Calculated properties

DFT-PBE run on Pd₂Pt₂SiGe₃ (No. 107) finished: formation energy = -0.4 eV/atom